First-principles data

Sr4Mn3O10 [I4/mmm]
functional: r2SCAN+U
average Bader volume per Sr atom: 15.2 Å^3
average Bader volume per Mn atom: 6.5 Å^3
average Bader volume per O atom: 11.9 Å^3